DFT results

[HSE] WPt2Ni (space group I4/mmm), (100) surface, 5.7 Å thin film: work function = 5.36 eV
[GGA-PBEsol] M-type GdTaO4 (space group C2/c), Ti substituting for Gd, 1 in 4 (remark: doubtful): calculated widest gap near the Fermi level = 2.979 eV, calculated gap between filled and empty levels = 0.125 eV
[HSE] KBr3 (potassium tribromide) (space group P-1), (001) surface, 7.0 Å thin film: calculated band gap = 3.27 eV
[r²SCAN] GaAl2N2As (space group P1): lattice constant a = 3.396 Å, lattice constant b = 5.564 Å, lattice constant c = 9.203 Å
[GGA-PBEsol] Hf2Au3Cu (space group P4mm): bulk modulus = 169 GPa
[GGA-PBEsol] Ta3Pt4 (space group I4/mmm): elastic constant C33 = 420.5 GPa, elastic constant C44 = 125.2 GPa, Poisson's ratio (Hill average) = 0.354
[GGA-PBEsol] Hg4BiS2Cl5 (space group P2_1): formation energy = -0.61 eV per atom
[PET-OMAD-S (machine-learned potential)] TiNbMo5 (space group Fmm2) (remark: without LO-TO splitting): highest zone-center phonon = 250 cm⁻¹